When the tetragonal polymorph of ZrO2 (P42/nmc) with 6.25% of its cation sites taken by Al and 6.25% by Ta (epitaxially strained to the (001) plane of the polar phase at 0% biaxial strain, in its own lowest-energy orientation, single Zr28Al2Ta2O64 SQS) is calculated with r2SCAN+rVV10 (remark: this method missed its lab check), the energy difference from the polar Pca2_1 film, E − E_film(Pca2_1) is 3.7 meV per formula unit.

We ran LDA on tetragonal (P42/nmc) Hf0.5Zr0.5O2 with Mg on 6.25% of the cation sites and compensating vacancies on 3.12% of the O sites (clamped to the polar phase's (001) plane at +2% biaxial strain, in its own lowest orientation, one quasi-random Hf15Zr15Mg2O62 cell) (remark: the same calculation in r2SCAN+rVV10 missed its lab check; the tetragonal cell is distorted, and is tetragonal only on average) and found that its energy difference from the polar Pca2_1 film, E − E_film(Pca2_1) is 11.3 meV per formula unit.

When antipolar orthorhombic (Pbca) HfO2 with Er on 6.25% of the cation sites and compensating vacancies on 1.56% of the O sites (clamped to the polar phase's (111) plane at -2% biaxial strain, in its own lowest orientation, one quasi-random Hf30Er2O63 cell) is calculated with GGA-PBEsol (remark: not checked against measurements), the energy difference from the polar Pca2_1 film, E − E_film(Pca2_1) is -12.5 meV per formula unit.

When antipolar orthorhombic (Pbca) ZrO2 with Nd on 6.25% of the cation sites and compensating vacancies on 1.56% of the O sites (clamped to the polar phase's (111) plane at +2% biaxial strain, in its own lowest orientation, one quasi-random Zr30Nd2O63 cell) is calculated with HSE06 on r2SCAN+rVV10 geometries (remark: not checked against measurements), the energy difference from the polar Pca2_1 film, E − E_film(Pca2_1) is 2.1 meV per formula unit.

When the P21/c monoclinic phase of Hf0.5Zr0.5O2 with Sr dopants at 3.12% of cation sites and charge-neutralizing O vacancies at 1.56% of sites (epitaxially strained to the (111) plane of the polar phase at +2% biaxial strain, in its own lowest-energy orientation, single Zr16Hf15SrO63 SQS) is calculated with r²SCAN (remark: not checked against measurements), the energy difference from the polar Pca2_1 film, E − E_film(Pca2_1) is -8.8 meV per formula unit.

We ran LDA on ZrO2 (polar orthorhombic Pca2₁) doped with In on 6.25% of the cation sublattice and charge-balanced by vacancies on 1.56% of O sites (epitaxially strained to the (111) plane of the polar phase at 0% biaxial strain, in its own lowest-energy orientation, single Zr30In2O63 SQS) (remark: not checked against measurements) and found that its energy difference from the polar Pca2_1 film, E − E_film(Pca2_1) is 0.0 meV per formula unit.

When antipolar orthorhombic Pbca HfO2 with 3.12% uncompensated O vacancies on the O sites (constrained to polar-phase (111) (ε_biaxial = 0%), own most stable orientation, Hf32O62 per cell) is calculated with r²SCAN (remark: not checked against measurements), the energy difference from the polar Pca2_1 film, E − E_film(Pca2_1) is -15.9 meV per formula unit.

When the P21/c monoclinic phase of ZrO2 with Gd dopants at 12.5% of cation sites and charge-neutralizing O vacancies at 3.12% of sites (epitaxially strained to the (111) plane of the polar phase at +2% biaxial strain, in its own lowest-energy orientation, single Zr28Gd4O62 SQS) is calculated with GGA-PBEsol (remark: not checked against measurements; the polar phase is strongly distorted; a more distorted form of the stress-free polar phase is lower), the energy difference from the polar Pca2_1 film, E − E_film(Pca2_1) is -12.5 meV per formula unit.